According to MACE-MPA-0+D3(BJ) (machine-learned potential), ordered GaSe0.5S0.5 (R3m, #160) has an E_form of -0.66 eV per atom.

According to DFT (PBEsol), the neutral nitrogen vacancy (V_N) (next to 1 Al and 3 In) in AlGaInN3 (P3m1, #156) (36-atom simulation cell) has a calculated maximum bandgap in the neighbourhood of the Fermi energy of 0.999 eV and a calculated E_gap (HOMO-LUMO) of 0.000 eV.